otherwise H-saturated Si(001)(2×1), reaction Ge2H6(g) → GeH3* + GeH3* (dissociative adsorption; GeH3 goes to the Ge atom and GeH3 to the Si atom) at neighbouring atoms of two dimers in one row (bare Si and bare Ge), A = 2.36 nm² per surface cell; r2SCAN+rVV10; Ge–Ge distance for the bond formed in the reaction, in the product: 2.42 Å; product-state bond length of the newly formed Ge–Si bond: 2.38 Å